First-principles data

compound	symmetry	method	shear modulus μ [GPa]	elastic modulus (E) [GPa]
monoclinic NaGeNbO5	P21/c, no. 14	r2SCAN+rVV10	45	115